At the DFT-PBE level, ordered Ta$_{0.5}$Nb$_{0.5}$Ru$_3$ [P4/mmm] ((001) plane strained biaxially by -0.8%) shows a density of states N(E) averaged over approximately E$_F$ ± 0.2 eV of 1.094 states/eV per atom. According to DFT-r2SCAN, O$_6$ScTi$_2$Y [R32] (under an applied pressure of 4.5 GPa) has a density of states N(E) averaged over approximately E$_F$ ± 0.2 eV of 0.230 states/eV per atom, a spin polarization P close to the Fermi level of 97.35 % and a maximum local spin moment of 0.792 μB. At the LAK level, NiSe [P6$_3$/mmc] (in the NiS lattice) shows a density of states N(E) averaged over approximately E$_F$ ± 0.2 eV of 0.513 states/eV per atom, a ⟨v$_F$⟩ of 4.514 10⁵ m/s and a maximum local spin moment of 0.000 μB. According to DFT-PBE, ordered Mg$_{0.5}$Cd$_{0.5}$ [P3m1] ((0001) plane strained biaxially by +3%) (remark: doubtful: the k-mesh, or the interpolation on it, may be too coarse) has a density of states N(E) averaged over approximately E$_F$ ± 0.2 eV of 0.417 states/eV per atom. According to DFT-PBEsol, Ge$_2$PbSi [Pmm2] (shear strain of +6.75% between the [100] and [001] directions) has a density of states N(E) averaged over approximately E$_F$ ± 0.2 eV of 0.108 states/eV per atom, an elastic strain energy of 14.46 meV atom⁻¹ and a shear stress of 2.587 GPa. At the DFT-PBE level, HfSeTe [P3m1] shows a density of states N(E) averaged over approximately E$_F$ ± 0.2 eV of 0.219 states/eV per atom and a ⟨v$_F$⟩ of 4.162 10⁵ m/s. In the lab, AlCo (Pm-3m) shows a Young's modulus of 294 GPa (B2). According to r2SCAN+rVV10, B2 AlCo has a density of states N(E) averaged over approximately E$_F$ ± 0.2 eV of 0.341 states/eV per atom, a ⟨v$_F$⟩ of 2.997 10⁵ m/s, a shear modulus (VRH average) of 136.5 GPa, a VRH Young's modulus of 334.6 GPa, an elastic tensor component C$_{11}$ of 338.4 GPa and an elastic tensor component C$_{12}$ of 135.1 GPa. At the DFT-PBEsol level, NiAl5 [C2/m] (-3% uniaxial strain along [100]) shows a density of states N(E) averaged over approximately E$_F$ ± 0.2 eV of 0.352 states/eV per atom. At the revPBE level, B$_2$MnMoW [Cmmm] shows a density of states N(E) averaged over approximately E$_F$ ± 0.2 eV of 0.443 states/eV per atom, a spin polarization P close to the Fermi level of -3.80 % and a maximum local spin moment of 1.940 μB. According to optB88-vdW, HfTi2N3 [P-3m1] (+1.6% biaxial strain in the (11-20) plane) has a density of states N(E) averaged over approximately E$_F$ ± 0.2 eV of 0.369 states/eV per atom. At the PBE+D3(BJ)+U level, a sheet of CuO$_2$Sn (+2% uniaxial strain along the shortest lattice vector, other dimensions fixed) (remark: doubtful) shows a density of states N(E) averaged over approximately E$_F$ ± 0.2 eV of 0.299 states/eV per atom. According to DFT (LDA), TaMoCSi [R3m] (+1.6% biaxial strain in the (0001) plane, other dimensions held) has a density of states N(E) averaged over approximately E$_F$ ± 0.2 eV of 0.823 states/eV per atom and a ⟨v$_F$⟩ of 3.595 10⁵ m/s.